Calculated properties

Crystal, Space group, System, Method, Remark, Result
amorphous phase of In-Ga-Zn-O with 3:2:1 cation stoichiometry, -, "O atom (bonded to 3 In and 1 Ga; 3.30 Å from the defect) at interstitial H (charge -1; as a hydroxyl; nearest metals Zn at 2.5 Å, Ga at 2.5 Å, In at 2.7 Å, In at 2.8 Å and Ga at 3.0 Å)", LAK on r²SCAN geometries, "such values missed their lab check; a learned potential made the glass; metals trap two of the electrons, and in HSE06 such forms are almost never as stable as charge +1", quadrupole coupling C_Q of ¹⁷O 2.69 MHz
TiC, Fm-3m, "Ru migration by the vacancy mechanism, on C's site, paired with a vacancy of C", optB86b-vdW on r²SCAN geometries, the same calculation in r2SCAN missed its lab check, activation energy of diffusion at a fixed vacancy concentration 1.90 eV
"otherwise H-covered Ge(001)-2×1, with its top layer of Si", -, "band of the bend of SiH bonded to two Ge (the higher in wavenumber of 2 such; one mode per cell) at the reacting site after the step Cl* + H* → HCl(g) (with both atoms from the first of two neighbouring top atoms that aren't dimerised (SiH-Cl and SiH-H); each site atom also has an outer H), 2.6 nm² cell", DFT-PBEsol, the product may have lower forms, harmonic wavenumber 600 cm-1
Al(acac)(CH3)* on Ru(10-15), -, acac: acetylacetonate, r²SCAN+rVV10//rev-vdW-DF2, "the same calculation in rev-vdW-DF2 missed its lab check; some starts fell apart, so it may be short-lived", "formation energy (against Al(s), CH4(g), H2O(g) and H2(g)) 1.25 eV"
substitutional Ru impurity at a lattice site 2.5 Å beneath the (111) surface of Mo, -, -, RPBE on rescaled rev-vdW-DF2 geometries, the same calculation in rev-vdW-DF2 missed its lab check on pure metals, "substitution energy (Ru taken from solid Ru, Mo returned to solid Mo) 0.52 eV; segregation energy (from the like site 5.2 Å deep, negative if this site is favored) -0.03 eV"
"cerium-doped ZrO2 in the polar Pca2_1 phase, Ce on 12.5% of cation sites", -, "(111) layer strained biaxially by +2%, random alloy modelled by a single Zr28Ce4O64 SQS, no domain walls, long axis as 1 and polarization direction as 3, fluorite taken as the nonpolar reference", r²SCAN+rVV10, not checked against measurements, elastic constant C44 74 GPa; elastic constant C55 58 GPa; elastic constant C66 90 GPa
Cl substituting for Co at the coincidence interface of Si-terminated CoSi2(111) with Si-terminated 3C-SiC(111), -, "one solute atom per 1.10 nm², matched at 9:13 surface cells, rotated by 13.9°, SiC strained by 1.5% and 1.5%", DFT-r2SCAN, "this method missed its lab check; an idealized interface, with no sites tried inside the SiC; a lower, rearranged form isn't counted", Rice-Wang change in the work of separation per solute atom (negative if embrittling) (solute on the CoSi2 fracture surface) -3.22 eV; change in the work of separation per area (solute on the CoSi2 fracture surface) -0.47 J/m²
GaInO4Zn, P2/m, "N on the O site complexed with N on the O site, Ga and Zn ordered in rows, charge -1, C1 symmetry, local vibrational mode: the 2nd highest of 2", RPBE at r²SCAN's lattice, "its lab check passed, but had no case like this; may lie within the host's longitudinal optical band", harmonic wavenumber 687 cm-1
amorphous phase of In-Ga-Zn-O with 1:1:4 cation stoichiometry, -, "In atom (with a share of the trapped electrons; neighbours O at 2.12, 2.16, 2.29 and 2.36 Å; nearest metal Zn at 2.80 Å; 4.91 Å from the defect) at an O vacancy holding one H (charge -1; as H on metal; the missing O was bonded to 4 Zn; nearest metals Zn at 1.9 Å, Zn at 2.1 Å, Zn at 2.1 Å, Zn at 2.8 Å and Zn at 3.0 Å)", HSE06 on r²SCAN geometries, "such values missed their lab check, which had only other elements; a learned potential made the glass; it may ionize in a larger cell; metals trap two of the electrons, and in HSE06 such forms are almost never as stable as charge +1", quadrupole coupling C_Q of ¹¹⁵In -280 MHz; field-gradient asymmetry η 0.18
monolayer of GaS atop a polar Ga2S3 monolayer isostructural with α-In2Se3, -, "1×1/1×1 interface, polar sheet strained to commensurability, its P toward GaS, contact on its CN = 4 side", rev-vdW-DF2, not checked against measurements, calculated band gap 1.46 eV
"4H-SiC(0001), with one H on each top Si atom, after adsorbing 12.2 O per nm²", -, simulation cell with a 0.98 nm² cross-section parallel to the surface, r²SCAN+rVV10, "a rebuilt layer, which a real surface needn't reach; from a provisional projection; on the hexagonally stacked one of this polytype's two terraces", "mean O-Si ICOHP (added O bonded to 2 Si, with at least one of those over 0.6 Å above it) -8.95 eV; mean O-Si bond order ICOBI (added O bonded to 2 Si, with at least one of those over 0.6 Å above it) 0.76"
gas-phase reaction Y(NEtMe)3 → Y(NHMe)(NEtMe)2 + C2H4, -, -, ωB97M(2)//PBE0-D3(BJ), not checked against measurements, reaction enthalpy at 298 K 84.9 kJ/mol